Calculated properties

1. orthorhombic Ca$_2$Sn: PBEsol+D3(BJ) (remark: doubtful: it includes the strain energy of another functional's geometry) formation energy -0.7 eV atom⁻¹
2. Fe$_2$YO [Imma, No. 74], -1.5% [010] uniaxial strain: DFT-PBEsol maximum distance from O to its first-shell neighbors 1.929 angstrom, strain averaged over the two transverse directions 0.488 %